reaction of Si(OH)₂F-OH with the HF₂⁻ ion in water that breaks the Si-O bond, 3 further explicit waters, etchant at 1 mol/L, associative path by PBE0-D3(BJ)/SMD//B3LYP-D4 (remark: this method missed its lab check) → reactant-complex free energy at 25 °C, referenced to the free reactants -0.9 kJ mol⁻¹, ΔG‡(TS1) vs. separated reactants (Si–F formation + H transfer, 25 °C) 32.0 kJ mol⁻¹, free-energy difference at 25 °C (first intermediate, an adduct, minus separated reactants) 7.6 kJ mol⁻¹, G(TS2, 2 H transfers) − G(separated reactants) at 25 °C 23.2 kJ mol⁻¹, Gibbs free energy of the second intermediate (adduct) relative to the separated reactants at 25 °C 20.7 kJ mol⁻¹, ΔG‡ for Si-O bond cleavage via TS3 measured from the separated reactants at 25 °C 28.9 kJ mol⁻¹
the aqueous cleavage of the Zr-O bond of ZrF3-OZr(OH)3 (a cluster model of ZrO2) by HF2⁻, 3 further explicit waters, etchant at 1 mol/L, a path on which the metal first binds the new group by r2SCAN-D4/SMD//B3LYP-D4 (remark: this method missed its lab check; includes the metal's uptake of water; the metal may hold too few waters; forms with a further bridge, which can be much lower, were left out) → reactant-complex free energy at 25 °C, referenced to the free reactants -86.5 kJ mol⁻¹, ΔG‡(TS1) vs. separated reactants (Zr–F formation + H transfer, 25 °C) -68.1 kJ mol⁻¹, relative free energy ΔG of IM1 at 25 °C (bond still intact, new ligand other than water at the metal centre, separated reactants taken as zero) -135.6 kJ mol⁻¹, free energy of the Zr–F bond-forming/H-transfer transition state TS2 at 25 °C relative to the reactants at infinite separation -95.2 kJ mol⁻¹, G(INT2) − G(separated reactants) at 25 °C (bond intact, new non-aqua ligand on the metal) -161.0 kJ mol⁻¹, ΔG(separated reactants → TS3) at 25 °C with 2 H transfers in TS3 -136.3 kJ mol⁻¹
Si-N cleavage reaction in silicon nitride wet etching by aqueous H₂PO₄⁻ (model cluster Si(OH)₃-NHSiH₃), 3 further explicit waters, etchant at 1 mol/L, associative path by PBE0-D3(BJ)/SMD//B3LYP-D4 (remark: this method missed its lab check) → reactant-complex free energy at 25 °C, referenced to the free reactants -2.3 kJ mol⁻¹, ΔG‡(TS1) vs. separated reactants (Si–O formation + H transfer, 25 °C) 58.1 kJ mol⁻¹, relative Gibbs energy of the intermediate adduct (25 °C, separated reactants taken as zero) 0.8 kJ mol⁻¹, Gibbs energy at 25 °C of the second transition state, where the silicon–nitrogen bond breaks, referenced to infinitely separated reactants 6.7 kJ mol⁻¹, relative free energy of the product complex (PC) at 25 °C, with the sum of the isolated reactants set to zero -32.4 kJ mol⁻¹
the aqueous cleavage of the Sn-O bond of Sn(OH)3-OIn(OH)2(H2O) (a cluster model of an oxide of In, Ga, Zn or Sn, such as IGZO or ITO) by acid hydrolysis with H3O⁺, 3 further explicit waters, etchant at 1 mol/L by r2SCAN-D4/SMD//B3LYP-D4 (remark: this method missed its lab check; includes the metal's uptake of water; the metal may hold too few waters; forms with a further bridge, which can be much lower, were left out) → reactant-complex free energy at 25 °C, referenced to the free reactants -118.1 kJ mol⁻¹, relative free energy of the product complex (PC) at 25 °C, with the sum of the isolated reactants set to zero -84.3 kJ mol⁻¹